| formula | space group | case | measured | theory | result |
|---|---|---|---|---|---|
| gallium antimonate | I4$_{1}$md | - | GaSbO4 (tetragonal, P42/mnm): density 6.57 g/cm³ (powder, from lattice parameters, X-ray density) | r²SCAN | density ρ 6.58 g/cm3; energy relative to competing phases -102 meV atom⁻¹; cohesive energy of the solid 4.59 eV per atom |
| MnGa$_{2}$GeN$_{4}$ | I$\bar{4}$2m | - | - | r2SCAN+rVV10 | ΔE$_{f}$ -0.6 eV per atom |
| CdInGaSnP$_{4}$ | P222 | - | - | r2SCAN+rVV10 | B$_{0}$ 73 GPa |
| Sc$_{2}$Zr$_{2}$O | Fd$\bar{3}$m | - | - | r2SCAN+rVV10 | shear modulus of elasticity 36 GPa; modulus of elasticity in tension 97 GPa |
| Cs$_{2}$WO$_{3}$(TeO$_{3}$) | Pnma | - | - | HSE | magnetization M 0.0 μB/atom |
| ZnBe$_{3}$Te$_{4}$ | P$\bar{4}$3m | - | - | Boltzmann equation in r2SCAN | proportion of κ$_{L}$ due to wave-like phonon tunnelling at 300 K (Boltzmann equation, r2SCAN) 0.72 %; κ$_{L}$,max/κ$_{L}$,min at 300 K (r2SCAN, BTE) 1.00; κ$_{lat}$ along the lowest-conductivity axis (T = 300 K, r²SCAN) 24.2 W m⁻¹ K⁻¹; mean relative phonon linewidth at 300 K (BTE, r2SCAN) 0.46 %; directionally averaged lattice thermal conductivity κ$_{L}$ at 300 K from the r2SCAN phonon BTE 24.18 W m⁻¹ K⁻¹ |
| Na3SnBi2 | Cmcm | - | - | r²SCAN | density ρ 6.09 g/cm3; energy relative to competing phases 54 meV atom⁻¹; cohesive energy of the solid 2.16 eV per atom; DOS at E$_{F}$ 0.44 per eV per atom |
| Ba$_{2}$La$_{2}$TiNb$_{2}$O$_{12}$ | R$\bar{3}$ | (10$\bar{1}$7) face | - | r²SCAN | surface formation energy 0.8 J/m^2 |
| CaAl$_{3}$C$_{3}$ | P6$_{3}$/mmc | - | - | r2SCAN, from the optical spectrum | plasma frequency ω$_{p}$ of the free electrons 2.77 eV |
| Sc$_{4}$GaGe$_{3}$O$_{4}$ | P$\bar{4}$2m | - | - | r²SCAN | B$_{0}$ 105 GPa |
| RbHf$_{6}$(CN$_{2}$)$_{2}$F$_{21}$ | Cm | - | - | r2SCANh | mean atomic volume 16 Å³/atom |
| ordered Hf$_{0.5}$Zr$_{0.5}$CoSb | P$\bar{4}$m2 | - | - | r²SCAN | magnetization M 0.0 μB/atom |